DFT results

crystal & case & functional & remark & result \\
\hline
an O vacancy with added N near the interface of monoclinic HfO2(001) on amorphous SiO2 & 0.6 Å into the amorphous SiO2 from interface 1 & DFT-r2SCAN & one site in one model; not checked against measurements & passivation reaction energy (negative if exothermic) exchanging atoms with N2 molecules (Fermi level at mid-gap of monoclinic HfO2) 1.22 eV; passivation reaction energy (negative if exothermic) from NH3, releasing 3/2 H2 (Fermi level at mid-gap of monoclinic HfO2) 2.21 eV \\
regular Si–Si bond with an extra N near the interface of SiO$_2$ on Si$_{0.75}$Ge$_{0.25}$(001) strained to the silicon lattice & 1.6 Å from interface 1 on the Si$_{0.75}$Ge$_{0.25}$ side & DFT-HSE06 & one site in one model; the defect moves or rebonds away from this site; not checked against measurements & passivation reaction energy relative to N$_2$ molecules, with the Fermi level at Si$_{0.75}$Ge$_{0.25}$ midgap (negative if exothermic) -1.47 eV; passivation energy ΔE$_{pass}$ with NH$_3$ as precursor and 3/2 H$_2$ as by-product (negative = exothermic), E$_F$ at midgap of Si$_{0.75}$Ge$_{0.25}$ -0.36 eV \\
an O vacancy with added N near the interface of Al2O3 on Si(001) & 0.2 Å into the amorphous Al2O3 from interface 1, the upper (001) face of Si against Al2O3 & HISS & one site in one model; not checked against measurements & energy of the passivation reaction with respect to free N$_2$ molecules, for a Fermi level at the center of the Si bandgap (negative values exothermic) -1.57 eV; ΔE$_{pass}$ (from NH$_3$, 3/2 H$_2$ released, E$_F$ at Si midgap, negative if exothermic) -0.35 eV \\
an O vacancy with added N near the interface of Al2O3 on cation-terminated In0.5Ga0.5As(001) & 0.1 Å into the In0.5Ga0.5As from interface 1, the upper cation-terminated (001) face of In0.5Ga0.5As against Al2O3 & DFT-r2SCAN & one site in one model; includes a wider rearrangement of the stack; not checked against measurements & passivation reaction energy relative to N$_2$ molecules, with the Fermi level at In$_{0.5}$Ga$_{0.5}$As midgap (negative if exothermic) 0.77 eV; passivation energy ΔE$_{pass}$ with NH$_3$ as precursor and 3/2 H$_2$ as by-product (negative = exothermic), E$_F$ at midgap of In$_{0.5}$Ga$_{0.5}$As 1.76 eV \\
N-decorated O vacancy near the interface of amorphous Al$_2$O$_3$ on amorphous InGaZnO$_4$ & z = 2.4 Å into amorphous InGaZnO$_4$, with z = 0 at interface 1 & DFT-HSE06 & one site in one model; a nearby site is lower; a lower state of another sort isn't counted; a lower structure may be missing; includes a wider rearrangement of the stack; not checked against measurements & passivation reaction energy referenced to N$_2$ molecules, with the Fermi level at mid-gap of amorphous InGaZnO$_4$ (negative = exothermic) -1.26 eV; DFT reaction energy of NH$_3$ passivation with 3/2 H$_2$ by-product, E$_F$ at mid-gap in amorphous InGaZnO$_4$ (negative values exothermic) -0.15 eV \\
an O vacancy with added N near the interface of amorphous Al2O3 on ZnO(11-20) & 0.5 Å into the ZnO from interface 1 & HISS & one site in one model; not checked against measurements & passivation reaction energy relative to N$_2$ molecules, with the Fermi level at ZnO midgap (negative if exothermic) 2.08 eV; passivation energy ΔE$_{pass}$ with NH$_3$ as precursor and 3/2 H$_2$ as by-product (negative = exothermic), E$_F$ at midgap of ZnO 3.31 eV \\